Crystal  Symmetry  System  Method  Remark  Result
the aqueous oxidation of the Ge-Si bond of GeH(GeH3)(SiH3)-SiH3 (a cluster model of SiGe) by peracetic acid  -  3 further explicit waters, etchant at 1 mol/L, one-step oxidation  ωB97M-V/C-PCM//B3LYP-D4  this method missed its lab check; ωB97M-V's barriers for Ge and SiGe are far above those from measured etch rates  Gibbs energy of activation at 25 °C taken as the largest increase from the reactants or any preceding minimum 130.6 kJ/mol; lg(k/s⁻¹) per bond from Eyring theory at 25 °C and c(etchant) = 1 mol/L -10.1
the aqueous equilibrium [Al(H3SiO4)(H2O)5]²⁺ ⇌ [Al(H3SiO4)(OH)(H2O)4]⁺ + H⁺  -  ligand, in any protonation state: silicate  DLPNO-CCSD(T)/CBS//B3LYP-D4 plus ωB97M-V/SMD solvation with no outer waters and a literature proton hydration energy  the same calculation in ωB97M-V/SMD missed its lab check; the method's mean absolute error on like measurements is 4.4 log units  negative base-10 logarithm of the acid dissociation constant at 25 °C 1.0
amorphous SiO2 with 4.1 OH per 100 Å² of surface  -  reaction O-H* + Hf(OtBu)4 → O-Hf(OtBu)3* + tBuOH (Hf(OtBu)4 = tetrakis(tert-butoxo)hafnium) at a full inhibitor layer of bis(dimethylamino)dimethylsilane (bound by SiMe2(NMe2)2 + H* → SiC4H12N* + C2H7N; 2.1 per nm²), 1.45 nm² surface unit cell, gas-phase pressure of 10 Pa  transition-state theory on optB88-vdW//r²SCAN+rVV10  not checked against measurements; crowded by its periodic images; one patch of a glass that a learned potential made; the slab has a lower form; with estimated vibrations  log₁₀ of the net reaction rate per surface site (s⁻¹) at 150 °C, side reactions ignored -9.6; log₁₀ of the net reaction rate per surface site (s⁻¹) at 250 °C, side reactions ignored -9.0; log₁₀ of the net reaction rate per surface site (s⁻¹) at 350 °C, side reactions ignored -8.5
RuAl (ruthenium aluminide)  Pm-3m  Ni impurity, rich conditions defined by equilibrium with the elemental solids or by vacancy formation energies falling to zero, other intermetallic or compound phases disregarded  r2SCAN meta-GGA  this method missed its lab check; this route is in doubt  activation energy for Al-vacancy-mediated diffusion at equilibrium under Ru-rich conditions, referenced to the most stable site 6.42 eV; Al-rich equilibrium activation enthalpy of diffusion via V_Al, with its most stable site as the zero of energy 10.69 eV
gas-phase dissociative electron attachment e⁻ + GaCl2(SMe) → GaCl2⁻ + SMe  -  -  PBE0-D3(BJ)//ωB97X-D3(BJ)  not checked against measurements  thermochemical threshold Eth(0 K) 0.22 eV
Ce:Hf0.5Zr0.5O2 in the antipolar Pbca phase, 6.25 cation% Ce  -  epitaxially strained to the (001) plane of the polar phase at -3% biaxial strain, in its own lowest-energy orientation, single Hf15Zr15Ce2O64 SQS  GGA-PBEsol  not checked against measurements  ΔE relative to the polar Pca2_1 film -80.3 meV per formula unit
amorphous Ga2O3  -  Ga atom (neighbours O at 1.85, 1.89 and 1.93 Å; H at 1.69 and 1.81 Å; nearest metal Ga at 3.15 Å; 1.57 Å from the defect) at an O vacancy holding two H (charge 0; as two H on metals; the missing O was bonded to 3 Ga; nearest metals Ga at 1.6 Å, Ga at 1.8 Å, Ga at 2.7 Å, Ga at 2.8 Å and Ga at 3.4 Å)  r2SCAN meta-GGA  such values missed their lab check; a learned potential made the glass  NQCC C_Q for Ga-71 -13.6 MHz; ηQ 0.28
the aqueous oxidation of the Si-H bond of Si(OH)F2-H by peracetic acid  -  3 further explicit waters, etchant at 1 mol/L, multistep oxidation  DLPNO-CCSD(T)/CBS//B3LYP-D4 plus ωB97M-V/SMD solvation  this method missed its lab check; in ωB97M-V/SMD it lies below a neighboring minimum, so is no barrier from that side  relative free energy of the second transition structure (H transfer) at 25 °C, with the sum of the isolated reactants set to zero 46.3 kJ/mol
amorphous phase of In-Ga-Zn-O with 2:1:1 cation stoichiometry  -  O atom (bonded to 3 In and 1 Ga at 1.88 to 2.65 Å), pristine structure from quench run 6  LAK on r²SCAN geometries  such values missed their lab check; a learned potential made the glass  electric quadrupole coupling constant C_Q of the O-17 nucleus 2.57 MHz
amorphous phase of In-Ga-Zn-O with 1:3:6 cation stoichiometry  -  O atom (neighbours Zn at 1.97 Å (which has 4 O), Zn at 2.00 Å (4 O), In at 2.03 Å (5 O); 2.81 Å from the defect) at an O vacancy (charge 0; the missing O was bonded to 1 In, 2 Ga and 1 Zn; nearest metals Ga at 1.6 Å, Ga at 1.7 Å, Zn at 1.8 Å, In at 2.8 Å and Ga at 3.2 Å), broadening width 1 eV, energies corrected to reproduce the experimental peak in ZnO  LAK with a full core hole on r²SCAN geometries  such values missed their lab check; a learned potential made the glass  O K-edge onset energy (σ = 0.25 Mb) 530.56 eV; centroid energy of the O K-edge absorption spectrum between 528 and 548 eV 538.62 eV; X-ray absorption peak energy Ep (O K edge, 1st of 3 peaks) 533.9 eV; O K-edge NEXAFS peak energy (2nd peak out of 3) 538.2 eV; energy of the 3rd of 3 peaks in the O K-edge XAS spectrum 540.6 eV
Sn at the Mo/β-Si3N4 coincidence phase boundary, (110) plane of Mo against (0001) plane of β-Si3N4  -  Γ = 1/1.05 atoms/nm², 15:2 interface supercell, twisted by 19.5°, Si3N4 lattice strained 3.6% and 1.5%  GGA-PBEsol  not checked against measurements; an idealized interface, with no sites tried inside the Si3N4  segregation energy at the preferred site with respect to the substitutional position in bulk Mo (negative = exothermic) -1.03 eV
bimolecular gas-phase addition step NH3 + MoO2Cl2 → Mo(NH2O)(OH)Cl2  -  -  ωB97M-V//ωB97X-D3(BJ)  spin-contaminated  Eckart tunneling correction factor for the highest transition state on the singlet pathway at 100 °C 2.2; Eckart tunneling correction factor for the highest transition state on the singlet pathway at 200 °C 1.6; Eckart tunneling correction factor for the highest transition state on the singlet pathway at 300 °C 1.4; Eckart tunneling correction factor for the highest transition state on the singlet pathway at 400 °C 1.2